We ran PBEsol on Pt4Cu3Sn in I4/mmm and found that its lowest zone-center optical phonon frequency (negative if imaginary) is 79.93 cm⁻¹. We ran HSE06 on a (10-10)-oriented surface of hexagonal Ba2CuZn in P6_3/mmc (7.7 Å thick) (remark: doubtful: it includes the strain energy of another functional's geometry) and found that its surface energy σ is 0.52 J m⁻². We ran PBEsol on a substitutional chlorine impurity at the phosphorus site in orthorhombic MnFe4B2P in Fmmm (1-in-4 replacement) and found that its a-axis length is 7.663 Å, its unit cell dimension b is 7.654 Å, its cell parameter along the c axis is 10.19 Å, its mean distance between the dopant and its 10 nearest neighbours is 2.392 Å and its ΔV/V (per-atom volumes) is 1.048 %. When the (010) surface of Ca2AlSi in Amm2 (19.9 Å film) is calculated with SG4, the E_vac − EF is 3.31 eV. When a neutral aluminum vacancy in orthorhombic HfPd8Al2 in Immm (33-atom supercell, referenced to the pure elements) is calculated with PBEsol, the defect formation energy is 3.61 eV. When a (001)-oriented surface of cubic Cr4AlTe8 in F-43m (5.5 Å thick) is calculated with HSE06, the magnetic moment per atom is 0.85 μB/atom. When the (110) surface of Ti2MoPd in Fm-3m (11.0 Å film) is calculated with EV93, the E_vac − EF is 3.88 eV. When Sc5PS4 in Immm is calculated with r2SCAN-L, the D(E) averaged from about 0.2 eV below to about 0.2 eV above EF is 0.494 states/eV per atom. We ran r2SCAN on ZrIr2 in I41/amd and found that its D(E) averaged from about 0.4 eV below to about 0.4 eV above EF is 0.571 states/eV per atom. We ran HSE06 on a neutral Mg vacancy (site 5 of 5) in Mg15Sb in P-6m2 (48-atom cell, Sb-rich) (remark: doubtful: it includes the strain energy of another functional's geometry) and found that its defect formation energy is 0.67 eV. We ran LDA on hexagonal ordered Ba0.5Ca0.5As in P-6m2 (remark: doubtful: it includes the strain energy of another functional's geometry) and found that its heat of formation is -1.08 eV per atom. When monoclinic Au2AsPO8 in C2 is calculated with PBEsol+D3(BJ), the mh* (harmonic average over directions) is 2.546 m_0. When a neutral germanium-on-tin antisite (site 1 of 2) in monoclinic ordered Sn0.25Ge0.75Se0.875Te0.125 in Pm (32-atom supercell, referenced to the pure elements) is calculated with PET-OMat-S (machine-learned potential) (remark: doubtful: it includes the strain energy of another functional's geometry), the defect formation energy is 0.34 eV. When the (110) surface of MgCu5 in C2/m (10.0 Å film) is calculated with LDA, the computed band gap is 0.00 eV. When pyrite-type SiN2 is calculated with HSE12, the computed largest energy gap near the Fermi level is 7.228 eV and the computed energy separation between the highest filled and lowest empty states is 7.228 eV. We ran HLE17 on monoclinic ZrSn3S7Se in Pm (remark: doubtful) and found that its mh* (harmonic average over directions) is 0.571 m_0.